{"compound": "bare monoclinic ZrO2(-111)", "system": "N atom (bonded to 2 H and N, and to Zr of the surface; donating an H bond to O) of intact adsorbed N2H4, coverage 0.75 per nm²", "method": "r²SCAN on r²SCAN+rVV10 geometries", "Bader charge on N in the ground state [e]": -0.89, "Bader charge on N in the core-hole state, including the charge of the hole [e]": -0.96, "core-hole-induced increase in the adsorbate's Bader electron count (overestimates CT)": 0.23}
{"compound": "nitrided SiO2 film on a 4H-SiC(11-20) substrate", "system": "interstitial H (charge +1; 0.1 Å into the amorphous SiO2 from the interface; nearest its centre are H at 0.0 Å, N at 1.0 Å and Si at 2.3 Å) in a stack", "method": "PBEsol on HSE06 geometries", "remark": "atoms' shifts narrowly missed their lab check; one small model of the interface", "mean initial-state C 1s core-level shift (CLS) in binding energy due to the defect for 2 atoms at 3.2 Å from its centre [eV]": 0.55, "mean initial-state Si 2p core-level shift (CLS) in binding energy due to the defect for 2 atoms at 3.5 Å from its centre [eV]": 0.42}